According to r2SCAN on r2SCAN+rVV10 geometries, a surface Mo atom (bonded to 10 Mo, and to S of the adsorbate; level with the adsorbate-free surface's top heavy atom) beside reacted SF6 (split into S (on Mo) and 6 × F (on Mo)) on bare Mo(110) (coverage 0.89 per nm²) (remark: other products may be lower) has a Bader charge of Mo (ground state) of 0.24 e and a Bader charge of Mo (with the core hole, counting its charge) of -0.22 e.